amorphous InGaZnO4 with a low mass density of 4.75 g cm⁻³, O atom (bonded to 2 Ga and 1 Zn; 3.58 Å from the defect) at an O vacancy holding two H (charge 0; as two H on metals; the missing O was bonded to 2 In, 1 Ga and 1 Zn; nearest metals In at 2.0 Å, Ga at 2.3 Å, In at 2.5 Å, Zn at 2.5 Å and Zn at 3.4 Å) / r²SCAN (remark: such values missed their lab check; a learned potential made the glass) / electric quadrupole coupling constant C_Q of the O-17 nucleus: 5.34 MHz / asymmetry parameter η of the electric field gradient tensor: 0.75